Task: estimate the r2SCAN meta-GGA result for the As_{Te} defect (site 1 of 3) in Ba2AlTe4 (space group P2_1/m, No. 11) (site fraction 1/16).
Answer: lattice constant a 8.137 Å, lattice constant b 6.792 Å, lattice constant c 9.934 Å, mean distance from the doped site to its nearest neighbour 2.362 Å and change in volume per atom -0.319 %